Simulation summary

[r2SCAN+rVV10 with HSE06 band edges] ordered W₀.₅Mo₀.₅Se₂ [Cmm2, no. 35], Nb_W center, in the growth limit that most favours this defect: defect formation energy at mid-gap = -0.41 eV
[r2SCAN with HSE06 band edges] orthorhombic InAgS₂, Mg_In center, in the growth limit that most favours this defect: defect formation energy at mid-gap = 0.45 eV